When a defect pair of a magnesium dopant on a silicon site and a vanadium dopant on a silicon site in 4H-SiC [No. 186] (4H polytype, charge -2, spin 1/2, on the quasi-cubic site of Si and the quasi-cubic site of Si, about C1 symmetry, nucleus: Si with 4 C at 1.82 to 1.90 Å, 3.05 Å from the atom with the most spin) is calculated with r²SCAN on HSE06 geometries (remark: the isotropic part lacks core polarization), the ²⁹Si isotropic hf coupling (Axx + Ayy + Azz)/3 is -35.4 MHz and the axial component b of the ²⁹Si hyperfine tensor (A∥ = a + 2b) is -1.34 MHz.